compound	symmetry	theory	bulk modulus B_0 [GPa]
Pt₂CuGa	Pmmm	HSE06	204
NaCaCdSb	F-43m	PET-OMAD-S (machine-learned potential)	32
NaLi3O2	Pn-3m	PBEsol+D3(BJ)	77
Au₄CaSb₂	R3̄m	PET-OMAD-S (machine-learned potential)	65
LaAu₅	P4/mmm	PBEsol	120
Cu₂SbPS₈	C2	PET-OMAD-S+D3(BJ) (machine-learned potential)	23
Na₂Al₂Se₃S	P1	PBEsol	21
Ba₂Cu₃O₅	Cmmm	r2SCAN	104
SrMgOTe	P6₃mc	PBEsol	48
Zr₂NbCo₆Sn₃	Immm	PET-OMat-S (machine-learned potential)	150
HfS₂Cl₂	P1̄	PET-MAD-S 1.6+D3(BJ) (machine-learned potential)	25
AlPt₂Si₂	C2/m	MACE-MPA-0 (machine-learned potential)	166